monoclinic LuNO5Ta2 in C2
functional: PBE
D_calc: 8.99 g/cm3
energy above the convex hull of competing phases: 50 meV atom⁻¹
atomization energy per atom: 7.32 eV per atom

orthorhombic Br4KNa2Tl in Imma
functional: r²SCAN+rVV10
D_calc: 4.15 g/cm3
energy above the convex hull of competing phases: 23 meV atom⁻¹
atomization energy per atom: 3.04 eV per atom

cubic Cl6CoK2 in Fm-3m
functional: r²SCAN+U+rVV10
D_calc: 2.76 g/cm3
electronic density of states at the Fermi level N(EF): 0.732 per eV per atom

orthorhombic BeCN2 in Pbcm
functional: r2SCAN
D_calc: 2.19 g/cm3
atomization energy per atom: 5.84 eV per atom

rhombohedral ordered Cs0.2Rb0.8F in R-3m
functional: r²SCAN+rVV10
D_calc: 4.18 g/cm3
energy above the convex hull of competing phases: 3 meV atom⁻¹
atomization energy per atom: 3.77 eV per atom

monoclinic GaLa2NiO6 in C2/m
functional: r²SCAN+U
D_calc: 7.14 g/cm3
energy above the convex hull of competing phases: 27 meV atom⁻¹

orthorhombic BrIZr in Pmma
functional: r²SCAN+D4
D_calc: 5.76 g/cm3
energy above the convex hull of competing phases: 24 meV atom⁻¹

CaCO3 in Pna21
functional: r2SCAN
D_calc: 2.76 g/cm3
energy above the convex hull of competing phases: 53 meV atom⁻¹
atomization energy per atom: 6.02 eV per atom
experimental value: CaCO3 (R-3c): cohesive energy 5.9062 eV per atom (298 K, standard enthalpy of atomisation); CaCO3 (phase not stated): density 2700 kg/m³ (biological mineral)

tetragonal Fe2La7N9Sr2 in I4/mmm
functional: r2SCAN
D_calc: 6.26 g/cm3
energy above the convex hull of competing phases: 24 meV atom⁻¹
atomization energy per atom: 5.40 eV per atom
electronic density of states at the Fermi level N(EF): 0.15 per eV per atom

trigonal Al2GdGe2 in P-3m1
functional: r2SCAN
D_calc: 5.64 g/cm3
energy above the convex hull of competing phases: -47 meV atom⁻¹
atomization energy per atom: 4.27 eV per atom
electronic density of states at the Fermi level N(EF): 0.33 per eV per atom

Ba4Fe4O9F2 in C2
functional: r2SCAN
D_calc: 5.97 g/cm3
atomization energy per atom: 5.38 eV per atom

monoclinic BaCaFe4O7 in Cc
functional: r²SCAN+U
D_calc: 4.68 g/cm3
energy above the convex hull of competing phases: 13 meV atom⁻¹

rhombohedral lead metastannate in R-3
functional: r²SCAN+rVV10
D_calc: 7.58 g/cm3
energy above the convex hull of competing phases: 31 meV atom⁻¹
atomization energy per atom: 4.69 eV per atom
experimental value: PbSnO3 (phase not stated): density 8.1 g/cm³

tetragonal cadmium metaphosphate in I4122
functional: PBE
D_calc: 1.55 g/cm3
energy above the convex hull of competing phases: 57 meV atom⁻¹
atomization energy per atom: 4.84 eV per atom
experimental value: CdP2O6 (orthorhombic, P212121): density 3.88 g/cm³ (X-ray diffraction)

triclinic Cl6O2S2 in P-1
functional: r²SCAN+D4
D_calc: 1.97 g/cm3
energy above the convex hull of competing phases: 10 meV atom⁻¹

orthorhombic Bi9In9Pb2 in Pmm2
functional: r2SCAN
D_calc: 7.09 g/cm3
energy above the convex hull of competing phases: 29 meV atom⁻¹
atomization energy per atom: 2.44 eV per atom
electronic density of states at the Fermi level N(EF): 0.09 per eV per atom

C2I13Cl5 in P1
functional: r²SCAN+D4
D_calc: 3.81 g/cm3
energy above the convex hull of competing phases: 107 meV atom⁻¹

orthorhombic Al4F2O5 in Amm2
functional: PBE
D_calc: 3.22 g/cm3
atomization energy per atom: 5.91 eV per atom

trigonal CCl2La2 in P-3m1
functional: PBE
D_calc: 4.13 g/cm3
energy above the convex hull of competing phases: 196 meV atom⁻¹
atomization energy per atom: 5.18 eV per atom

NbNiB in Cmcm
functional: PBE
D_calc: 7.98 g/cm3
energy above the convex hull of competing phases: 4 meV atom⁻¹
atomization energy per atom: 6.59 eV per atom
electronic density of states at the Fermi level N(EF): 0.46 per eV per atom

SrCuSi in P63/mmc
functional: PBE
D_calc: 4.33 g/cm3
energy above the convex hull of competing phases: -15 meV atom⁻¹
atomization energy per atom: 3.58 eV per atom
electronic density of states at the Fermi level N(EF): 0.72 per eV per atom

orthorhombic Co2O5Sr2 in Cmcm
functional: r²SCAN+U
D_calc: 5.29 g/cm3
energy above the convex hull of competing phases: 34 meV atom⁻¹

tetragonal Cs2NiO2 in I4/mmm
functional: r²SCAN+rVV10
D_calc: 4.65 g/cm3
energy above the convex hull of competing phases: -30 meV atom⁻¹
atomization energy per atom: 3.78 eV per atom

rhombohedral CsHg2I5 in R32
functional: r²SCAN+rVV10
D_calc: 5.58 g/cm3
energy above the convex hull of competing phases: 27 meV atom⁻¹
atomization energy per atom: 1.88 eV per atom

orthorhombic In2Po4Ra in Fddd
functional: r2SCAN
D_calc: 7.02 g/cm3
energy above the convex hull of competing phases: 8 meV atom⁻¹
atomization energy per atom: 2.90 eV per atom

L10 AuCu in P4/mmm
functional: r2SCAN
D_calc: 14.89 g/cm3
energy above the convex hull of competing phases: -24 meV atom⁻¹
atomization energy per atom: 3.71 eV per atom
electronic density of states at the Fermi level N(EF): 0.28 per eV per atom
experimental value: AuCu (tetra-auricupride, P4/mmm): density 15.03 g/cm³

tetragonal Dy2S3Sc in I4/mmm
functional: PBEsol
D_calc: 6.70 g/cm3
electronic density of states at the Fermi level N(EF): 0.47 per eV per atom

tetragonal GeMgRb2Te4 in I-42m
functional: r²SCAN+rVV10
D_calc: 4.66 g/cm3
energy above the convex hull of competing phases: -23 meV atom⁻¹
atomization energy per atom: 3.06 eV per atom

cubic At4BeIn2 in Fd-3m
functional: r²SCAN+rVV10
D_calc: 6.31 g/cm3
energy above the convex hull of competing phases: 93 meV atom⁻¹

monoclinic NaPS3 in P21/m
functional: r2SCAN
D_calc: 2.07 g/cm3
energy above the convex hull of competing phases: -11 meV atom⁻¹
atomization energy per atom: 3.36 eV per atom

La6Co13Bi in I4/mcm
functional: r2SCAN
D_calc: 7.84 g/cm3
energy above the convex hull of competing phases: 18 meV atom⁻¹
atomization energy per atom: 4.52 eV per atom
electronic density of states at the Fermi level N(EF): 0.70 per eV per atom

tetragonal calcium silicon nitride in I-42d
functional: r2SCAN
D_calc: 3.33 g/cm3
atomization energy per atom: 5.51 eV per atom